{"formula": "monolayer BN on a polar monolayer of α-In2Se3-type Ga2Se3", "case": "√7×√7 on √3×√3 cells, rotated by 11°, the polar layer strained to fit, as the polar layer's dipole switches from away from BN to toward it", "xc": "optB86b-vdW", "remark": "not checked against measurements", "change in energy [meV/Å²]": 0.42, "change in the electrostatic potential step (vacuum above minus below) [V]": 2.129, "change in the mean electrostatic potential at BN's atoms relative to the polar layer's [V]": 1.033}
{"formula": "BN(1L)/In₂Te₃(1L) stack (polar In₂Te₃, α-In₂Se₃ prototype)", "case": "√3×√3 on 1×1 cells, rotated by 30°, the polar layer strained to fit, as the polar layer's dipole switches from away from BN to toward it", "xc": "rev-vdW-DF2", "remark": "not checked against measurements", "change in energy [meV/Å²]": 0.36, "change in the electrostatic potential step (vacuum above minus below) [V]": 1.641, "change in the valence band offset (BN's edge minus the polar layer's) [eV]": -0.803, "change in the conduction band offset (BN's edge minus the polar layer's) [eV]": -0.796, "change in the mean electrostatic potential at BN's atoms relative to the polar layer's [V]": 0.797}
{"formula": "Bi₂Se₃ monolayer on a polar α-In₂Se₃ monolayer", "case": "1×1 on 1×1 cells, the polar layer strained to fit, as the polar layer's dipole switches from away from Bi2Se3 to toward it", "xc": "optB86b-vdW", "remark": "not checked against measurements", "change in energy [meV/Å²]": 1.52, "change in the mean electrostatic potential at Bi2Se3's atoms relative to the polar layer's [V]": 0.996}
{"formula": "MoS₂(1L)/Al₂Se₃(1L) stack (polar Al₂Se₃, α-In₂Se₃ prototype)", "case": "2×2 on √3×√3 cells, rotated by 30°, the polar layer strained to fit, as the polar layer's dipole switches from away from MoS2 to toward it", "xc": "HSE06-D3(BJ) on r2SCAN+rVV10 geometries", "remark": "not checked against measurements", "change in energy [meV/Å²]": 0.53, "change in the electrostatic potential step (vacuum above minus below) [V]": 4.013}
{"formula": "HfSe₂(1L)/Ga₂Se₃(1L) stack (polar Ga₂Se₃, α-In₂Se₃ prototype)", "case": "1×1 on 1×1 cells, the polar layer strained to fit, as the polar layer's dipole switches from away from HfSe2 to toward it", "xc": "r2SCAN+rVV10", "remark": "not checked against measurements; rough, as the gap is nearly or fully closed", "change in energy [meV/Å²]": 0.71, "change in the conduction band offset (HfSe2's edge minus the polar layer's) [eV]": -1.112, "change in the mean electrostatic potential at HfSe2's atoms relative to the polar layer's [V]": 1.238}
{"formula": "WS₂/CuInP₂S₆ heterostructure (monolayer on polar monolayer)", "case": "2×2 on 1×1 cells, the polar layer strained to fit, as the polar layer's dipole switches from away from WS2 to toward it", "xc": "r2SCAN+rVV10", "remark": "not checked against measurements", "change in energy [meV/Å²]": -1.64, "change in the electrostatic potential step (vacuum above minus below) [V]": 0.988, "change in the valence band offset (WS2's edge minus the polar layer's) [eV]": -0.453, "change in the conduction band offset (WS2's edge minus the polar layer's) [eV]": -0.518, "change in the mean electrostatic potential at WS2's atoms relative to the polar layer's [V]": 0.487}
{"formula": "WS₂(1L)/Ga₂S₃(1L) stack (polar Ga₂S₃, α-In₂Se₃ prototype)", "case": "2×2 on √3×√3 cells, rotated by 30°, the polar layer strained to fit, as the polar layer's dipole switches from away from WS2 to toward it", "xc": "r2SCAN+rVV10", "remark": "not checked against measurements", "change in energy [meV/Å²]": 0.55, "change in the electrostatic potential step (vacuum above minus below) [V]": 3.000, "change in the valence band offset (WS2's edge minus the polar layer's) [eV]": -1.423, "change in the conduction band offset (WS2's edge minus the polar layer's) [eV]": -1.459, "change in the mean electrostatic potential at WS2's atoms relative to the polar layer's [V]": 1.472}